O vacancy with added F near the interface of SiO2 on the polar faces of 4H-SiC, 0.9 Å into the amorphous SiO2 from interface 1, the Si face, (0001), of 4H-SiC against SiO2
functional: HISS
remark: one site in one model; the passivant doesn't stay bonded at the defect; the same calculation in HSE06 missed its lab check
position of the +1/-1 charge transition level relative to the valence-band maximum of 4H-SiC: 3.24 eV
position of the 0/-1 charge transition level relative to the valence-band maximum of 4H-SiC: 3.30 eV